Computed values

- gas-phase ion-pair formation e⁻ + Sn(NHMe)(NEtMe) → Sn(NHMe)⁻ + NEtMe⁺ (rearranged) + e⁻: B2GP-PLYP-D3(BJ)//ωB97X-D3(BJ) (remark: not checked against measurements) thermochemical threshold energy at 0 K 7.35 eV
- adsorbed cyclo-CH(CH3)CH2CH2CH2CH2 on the (211) surface of iridium: rev-vdW-DF2 (remark: this method missed its lab check) adsorption energy (negative if bound) -0.87 eV, formation energy (against CH4(g) and H2(g)) 3.13 eV
- gas-phase reaction SiCl3(CH2CH2CH3) + SiF(OSiH3)3 → SiFCl2(CH2CH2CH3) + SiCl(OSiH3)3, second reactant: a molecular model of a fluoride; surface modeled: silica: PBE0-D3(BJ)//ωB97X-D3(BJ) (remark: not checked against measurements) reaction enthalpy at 298 K 4.5 kJ/mol
- [Ce(HO2)2(H2O)5]+ in water, distorted tricapped trigonal prismatic, doublet, ligand bound by 2 O and 2 OH, protonated at coordinated O ×2; ligand, in any protonation state: peroxide: ωB97M-V/SMD//B3LYP-D4 with no outer waters lowest Wiberg bond order from Ce to the ligand's O 0.57, highest Wiberg bond order from Ce to the ligand's O 0.59, Wiberg bond order from Ce to the ligand's OH 0.24, lowest Wiberg bond order from Ce to water 0.23, highest Wiberg bond order from Ce to water 0.27